single Hf adatom at a close-packed step of Al(100) / r²SCAN+rVV10 (remark: this method missed its lab check on barriers; the adatom is metastable, as it's lower once it enters or rearranges the surface; it may sink or react before it hops) / hopping barrier along the step's foot 0.274 eV / barrier for descending the step by a hop, from its upper edge 1.852 eV / barrier for descending the step by exchange, from its upper edge 0.095 eV